Compound & Space group & System & Method & Remark & Result & measured \\
\hline
monoclinic HfO$_2$ & #14 & technetium replacing hafnium, most favourable atomic arrangement for each defect charge & HSE & not checked against measurements & transition level above valence band (+1/0) 1.91 eV; pressure coefficient of the transition level's height above the valence band (+1/0) 28 meV/GPa; pressure coefficient of the transition level's depth below the conduction band (+1/0) -28 meV/GPa & - \\
Pt_S in free-standing monolayer 2H-MoS$_2$ & - & - & HSE & such values missed their lab check & transition level above valence band (+1/0) -0.25 eV; transition level below conduction band (+1/0) 2.48 eV; transition level relative to the vacuum level (+1/0) -6.63 eV; transition level above valence band (0/-1) 2.23 eV; transition level below conduction band (0/-1) -0.01 eV; transition level relative to the vacuum level (0/-1) -4.15 eV & - \\
B4 ZnO & - & antimony replacing zinc & G0W0 from r2SCAN + r2SCAN relaxation energies & the host's gap may be too narrow; not converged with the cell's size; not checked against measurements & transition level above valence band (+2/+1) 1.64 eV & - \\
Ir_Mo in free-standing monolayer 2H-MoTe$_2$ & - & - & r2SCAN+rVV10+SOC & such values missed their lab check & transition level above valence band (+2/+1) -0.43 eV; transition level below conduction band (+2/+1) 1.47 eV; transition level relative to the vacuum level (+2/+1) -5.38 eV; transition level above valence band (+1/0) 0.18 eV; transition level below conduction band (+1/0) 0.86 eV; transition level relative to the vacuum level (+1/0) -4.77 eV & - \\
ordered In$_{0.75}$Al$_{0.25}$As & #215 & phosphorus replacing aluminum, alloy with an ordered atomic arrangement & DD-RSH-CAM & spin-orbit coupling matters here, and is left out & transition level above valence band (+2/+1) 0.70 eV; transition level below conduction band (+2/+1) 0.45 eV; transition level above valence band (+1/0) 0.96 eV; transition level below conduction band (+1/0) 0.19 eV & - \\
β-SiC & - & erbium replacing silicon & r2SCAN with HSE06 band edges & this method missed its lab check; 4f levels left out & transition level above valence band (+1/0) 0.50 eV; transition level below conduction band (+1/0) 1.72 eV; transition level above valence band (0/-1) 1.09 eV; transition level below conduction band (0/-1) 1.14 eV & SiC (6H, P63mc): defect level above the valence band 0.78 eV (for Er, donor, DLTS) \\
wurtzite AlN & P63mc & Ni on Al's site, net spin 2 μB at charge -1 and 1 μB at charge -2 & HISS & this method missed its lab check & transition level above valence band (-1/-2) 5.25 eV; transition level below conduction band (-1/-2) 1.37 eV & - \\
beta-Ga$_2$O$_3$ & - & rhodium replacing gallium, Wyckoff position 4i, 6-fold coordinated by O, average bond length 2.00 Å & G0W0 from r2SCAN + r2SCAN relaxation energies & less sure for a partly filled d or f shell; the host's gap may be too narrow; not converged with the cell's size; not checked against measurements & transition level above valence band (+1/0) 1.99 eV & - \\
oxygen interstitial (O_i) in amorphous In-Zn oxide with In:Zn = 5:1 & - & site whose q = 0 relaxed structure is a peroxide, In–O distances 2.13 and 2.21 Å to one O and 2.14, 2.33 and 2.63 Å to its partner & r²SCAN & a learned potential made the glass; not checked against measurements, and a related check on crystals missed; one site in one model & transition level above valence band (0/-2) 0.52 eV & - \\
beta-Si$_3$N$_4$ & - & interstitial oxygen atom neighboring carbon replacing nitrogen, most favourable atomic arrangement for each defect charge & r²SCAN & its two charges lie on unlike sites or axes; not checked against measurements & transition level above valence band (+1/0) 0.58 eV; pressure coefficient of the transition level's height above the valence band (+1/0) -49 meV/GPa; pressure coefficient of the transition level's depth below the conduction band (+1/0) 64 meV/GPa & - \\
GeAsSe & Pnna & Br on Se's site & HSE & this method missed its lab check & transition level above valence band (+1/-1) 1.60 eV; transition level below conduction band (+1/-1) 0.70 eV & - \\
O interstitial in amorphous In-Ga-Zn-O (In:Ga:Zn = 1:1:2) & - & avg. over sites & r²SCAN & a learned potential made the glass; not checked against measurements, and a related check on crystals missed & transition level above valence band (0/-2) 0.50 eV & - \\
baddeleyite (ZrO$_2$) & - & interstitial nitrogen atom, most favourable atomic arrangement for each defect charge & HSE & not checked against measurements & transition level above valence band (+2/+1) 2.11 eV; pressure coefficient of the transition level's height above the valence band (+2/+1) -18 meV/GPa; pressure coefficient of the transition level's depth below the conduction band (+2/+1) 14 meV/GPa & - \\
Pb$_2$ZrTiO$_6$ (lead zirconium titanium oxide) & #160 & ruthenium replacing titanium & r2SCAN with HSE06 band edges & less sure for a partly filled d or f shell; the host's gap is unsure & transition level above valence band (+1/0) 1.85 eV; transition level below conduction band (+1/0) 2.03 eV; transition level above valence band (0/-1) 2.28 eV; transition level below conduction band (0/-1) 1.60 eV; transition level above valence band (-1/-2) 2.76 eV; transition level below conduction band (-1/-2) 1.12 eV & - \\
cubic SrTiO$_3$ & - & copper replacing titanium & r2SCAN with HSE06 band edges & less sure for a partly filled d or f shell; the host's gap is unsure; this method missed its lab check & transition level above valence band (-1/-2) 1.81 eV; transition level below conduction band (-1/-2) 1.52 eV; transition level above valence band (-2/-3) 3.02 eV; transition level below conduction band (-2/-3) 0.31 eV & - \\
ZnInGaO$_4$ (zinc indium gallium oxide) & #160 & silver replacing indium & G0W0 from r2SCAN + r2SCAN relaxation energies & less sure for a partly filled d or f shell; a charge may not be stable; the host's gap may be too narrow; a doubtful quasiparticle; not converged with the cell's size; not checked against measurements & transition level above valence band (-1/-2) 3.08 eV & - \\